DFT results

Crystal  Symmetry  System  Functional  Remark  Result
B3-type GaN with cation-site occupancies of 8.33% Mg and 4.17% Nb  -  stress-free, Ga42Mg4Nb2N48 SQS supercell, one configuration  r2SCAN+rVV10  -  ECN(N) 3.9; mean bond length of nitrogen atoms 1.953 angstrom
WSe2 (2H, freestanding monolayer, 2% biaxial compression) with Re in place of one W atom  -  -  rev-vdW-DF2  such values missed their lab check  (0/+) CTL above the VBM 0.98 eV; (0/+) CTL below the CBM 0.57 eV; (+1/0) charge transition level relative to the vacuum level -4.26 eV; (−/0) CTL above the VBM 1.59 eV; (−/0) CTL below the CBM -0.05 eV; (0/-1) charge transition level relative to the vacuum level -3.64 eV
W  Im-3m  Mg migration by the vacancy mechanism, path: the lowest for long-range travel, on W's site, paired with a vacancy of W  DFT-r2SCAN  -  migration barrier 1.93 eV
Ir(CH2CHCH2)(ad) + H(ad) → Ir(ad) + CH3CHCH2(ad) on Ir(111)  -  -  RPBE//rev-vdW-DF2  this method puts whole depositions too far uphill  reaction energy at infinite separation of the adsorbed species 1.24 eV
amorphous phase of Y2O3  -  one H2O molecule, guest in the most stable position of one cell, its centre 2.11 Å from the nearest atom of the empty glass, nearest guest–host pair H–O at 1.58 Å  rev-vdW-DF2 on r2SCAN+rVV10 geometries  not checked against measurements; a learned potential made the glass; bonds of the glass change; for the intact gas, which may also react with the glass  solution energy E_sol (gas-phase reference, negative = bound) -0.45 eV
gaseous Hf(NMe2)3(OH)⁻  -  doublet, anion of: tris(dimethylamido)(hydroxo)hafnium  ωB97X-D3(BJ)  more diffuse functions might bind the anion more; the ion is at best metastable  maximum integrated Hirshfeld spin density on one dimethylamino group 0.18; Hirshfeld spin population on the hydroxo ligand 0.10
vacancy of O at the head-to-tail 90° domain wall on (101) in tetragonal PbTiO3  -  one defect per 89 Å² of domain wall, in charge state +2, at reduced coordinates (0.5, 0.5, 0) of the nonpolar parent cell  PBEsol on r2SCAN+rVV10 geometries  not checked against measurements; the periodic cell distorts the wall's potential step; uncorrected for its images' field, which can attract the wall  defect–wall interaction energy, with attraction counted as positive 0.147 eV; defect energy offset between the two domains, magnitude 0.265 eV
Ge(001)-2x1:Cl  -  reaction SiH4(g) + Cl* → SiH3* + HCl(g) (exchange with a surface group; the two bonds swap partners) at a surface Ge atom, surface cell area 2.56 nm²  rev-vdW-DF2//r2SCAN+rVV10  not checked against measurements  activation energy with respect to the adsorbed reactant 1.36 eV; E_TS relative to separated reactants 1.26 eV; E_a,rev (from adsorbed products) 1.19 eV; overall activation energy, largest rise from any state to a later one, with desorption included 1.36 eV